DFT results

SnSSe (Cc), +0.8% [010] uniaxial strain
functional: r2SCAN
energy relative to the unstrained structure: 0.022 meV per atom
uniaxial stress σ (positive in tension): 0.076 GPa

zinc-blende aluminum monophosphide, using the GaP cell parameters
functional: PW91
harmonic mean of the directional hole effective masses: 0.338 mₑ

SrMn2BiO6 (I4mm), treated as non-magnetic
functional: PBEsol
V/N: 11 Å³/atom

molybdenum(VI) sulfide (MoS3), nanosheet, uniaxially strained by +0.75% along a shortest lattice vector
functional: HSE06
remark: doubtful: the cells may differ in a second way, such as a distortion that only some of them made, so their differences needn't come from the stated change
calculated band gap E_g: 2.0 eV